Compound  Symmetry  Case  Method  Ionisation energy [eV]
Ba3BiRuIrO9  Cc  (110) surface, ending in BaBi1.5 (out of Ba2Bi2) over O, 2 O and 2 O, from the bulk band edges  HSE06  3.58
(010) lithium tantalate surface  Pnma  outermost layer half a layer of Li, subsurface O, from the bulk band edges  HSE06  6.38
(111) C$_{9}$H$_{9}$ClCuN$_{5}$ surface  P-1  outermost layer H, subsurface CHCl, from the bulk band edges  r2SCAN+rVV10  5.84
(010) Ag$_{3}$F$_{8}$ surface  P2$_{1}$/c  outermost layer F, subsurface Ag and F, from the bulk band edges  HSE06  11.05
(001) Zn$_{2}$MgF$_{6}$ surface  P4$_{2}$/mnm  outermost layer ZnF$_{2}$, subsurface MgF$_{2}$, from the bulk band edges  HSE06  8.98
(001) Ga$_{2}$ZnSiAs$_{4}$ surface  I-42m  outermost layer half a layer of Ga, subsurface 2 As, from the bulk band edges  r2SCAN  4.80
(010) indium vanadate-V surface  -  outermost layer 2 O, subsurface V, from the bulk band edges  HSE06  8.17
(001) WYN$_{3}$ surface  P2$_{1}$/m  outermost layer N, subsurface W, from the bulk band edges  HSE06  6.57